Simulation summary

compound, symmetry, theory, result
NaAcCoO4, "P2_1/m, No. 11", r2SCAN+U, ΔE_hull 172 meV per atom; crystal density 4.84 g cm⁻³; E_form (SOC) -2.067 eV/atom
Ba6Rh2PdAg, R3, r2SCAN, Ba 5d partial density of states at the Fermi level per eV per Ba atom 0.69; Rh 4d partial density of states at the Fermi level per eV per Rh atom 0.21; Pd 4d partial density of states at the Fermi level per eV per Pd atom 0.060; Ag 4d partial density of states at the Fermi level per eV per Ag atom 0.016